[PBE] Fe2Ni (space group P-3m1), (10-11) slab, film thickness 7.9 Å: total magnetic moment per atom = 2.03 μB/atom